- SiO2(101) (α-cristobalite, 4.9 single silanols/nm²), band of the O-H stretch of weakly hydrogen-bonded OH bonded to Si (3 modes per cell) at the reacting site after the step O-SiMe3* + WF6 → O-WF5* + SiMe3F (earlier: SiMe3(NMe2) binds at O-H and loses NMe2 as HNMe2), 1.6 nm² supercell: r2SCAN+rVV10 (remark: such values missed their lab check in r2SCAN+rVV10; the product may have lower forms) intensity-weighted mean harmonic frequency 3753 cm^-1, harmonic vibrational frequency upon H-to-D isotopic substitution 2734 cm^-1